(001)-oriented ferroelectric PbZr0.5Ti0.5O3 film (P4mm) sandwiched between short-circuited TiC(001) electrodes, 17 cation planes thick, ending in PbO, ordered alloy, rock-salt TiC strained to fit the film, abrupt single-domain model by r²SCAN+rVV10 (remark: not checked against measurements; the electrode is strained by up to 7.7%) -> mid-film ε_⊥ (vs. bulk clamped to the film's in-plane lattice) -0.9 %